Computed values

r2SCAN+rVV10 predicts that Mg2MnAs2 (space group P-3m1, no. 164) has a largest principal effective mass of holes of 1.46 mₑ, a splitting between the top two valence bands at the VBM of 0.37 eV, a smallest vertical gap to the next band up among states near the conduction band edge of 0.57 eV and a minimum VB1–VB2 splitting over states near the VBM of 0.23 eV.